Computed values

Q: What does ωB97X-D3(BJ) give for the product complex of the gas-phase abstraction Ru(Me-amd)2(CO)2 + OH → Ru(CH3NC(CH2)NCH3)(Me-amd)(CO)2 + H2O (doublet; Me-amd: N,N'-dimethylacetamidinate)?
A: The entropy at 298 K and 1 bar relative to the separated reactants is -134.3 J/(mol K), the total Hirshfeld charge on the first reactant's atoms is 0.17 e and the net spin population on the first reactant's atoms is 1.00.

Task: estimate the ωB97X-D3(BJ) result for an intermediate of the gas-phase protolysis MoOCl3 + N2H4 → MoO(NH2NH)Cl2 + HCl (doublet, whose only reacting bonds are the old H-N and the new Mo-N, off the path).
Answer: entropy at 298 K and 1 bar relative to the separated reactants -181.9 J/(mol K), Cl-H distance (additional bond between the two reactants) 1.91 Å, Cl-H Mayer bond order (additional bond between the two reactants) 0.30, total Hirshfeld charge on the first reactant's atoms -0.38 e and net spin population on the first reactant's atoms 0.97

Task: estimate the ωB97X-D3(BJ) result for the product complex of the gas-phase abstraction Ti(CH3CH(CH3)O)4 + OH → Ti(CH3CH(CH2)O)(CH3CH(CH3)O)3 + H2O (spin multiplicity 2).
Answer: entropy at 298 K and 1 bar relative to the separated reactants -121.5 J/(mol K), total Hirshfeld charge on the first reactant's atoms 0.16 e and net spin population on the first reactant's atoms 1.00

Q: What does ωB97X-D3(BJ) give for the pre-reaction complex of the gas-phase protolysis RhCl3 + (CH3)2NNH2 → Rh(CH3N(CH3)NH)Cl2 + HCl (singlet spin state) (remark: a ground state's spin is unsure)?
A: The entropy at 298 K and 1 bar relative to the separated reactants is -194.8 J/(mol K).